formula; space group; functional; result
Sr2Au3Ga4Al; P-4m2; DFT (r2SCAN); "nearest-neighbour bond length d(Au–Ga) 2.58 angstrom; nearest-neighbour bond length d(Ga–Al) 2.65 angstrom; nearest-neighbour bond length d(Sr–Ga) 3.35 angstrom"
LaLiCs2At6; Fm-3m; r2SCAN+rVV10; calculated bandgap energy 3.1 eV